Simulation summary

RbMg$_4$P$_2$Bi (P4/mmm) by GGA-PBEsol -> calculated E$_g$^dir 0.711 eV
GaAsSSe$_3$ (P1) by evGW0@r²SCAN -> calculated E$_g$^dir 2.448 eV
9R perovskite barium metasilicate, +2.4% biaxial strain in the (11-20) plane by r2SCAN meta-GGA -> calculated E$_g$^dir 4.167 eV
K2CdBr2Cl2 (C2/m), -2.25% biaxial strain in the (001) plane, other dimensions held by DD-r²SCANH -> calculated E$_g$^dir 6.672 eV
BeMg$_3$S$_4$ (I$\bar{4}$2m) by evGW0@r²SCAN -> calculated E$_g$^dir 5.378 eV
CaMg2Sb2 (P-3m1), at 2 GPa by HSE06@PBE -> calculated E$_g$^dir 2.013 eV
MgCd$_2$S$_2$Se (I$\bar{4}$m2), +2.4% biaxial strain in the (001) plane, other dimensions held by r2SCAN meta-GGA -> calculated E$_g$^dir 1.763 eV
Y$_2$Si$_2$O$_7$ (yttrium disilicate) (C2/m), on the lattice of Sc2Si2O7 by DD-r²SCANH -> calculated E$_g$^dir 8.687 eV
Cd4HgSSe4 (R3m), +1.6% biaxial strain in the (0001) plane by DD-r²SCANH -> calculated E$_g$^dir 1.122 eV
Mg$_2$CdHgZn$_2$Te$_6$ (P2), +1.2% biaxial strain in the (001) plane by TPSSh -> calculated E$_g$^dir 1.152 eV
MgLa2GeO6 (R-3) by WC -> calculated E$_g$^dir 4.404 eV
Cd$_4$HgS$_3$Te$_2$ (R3m) by TASK -> calculated E$_g$^dir 0.296 eV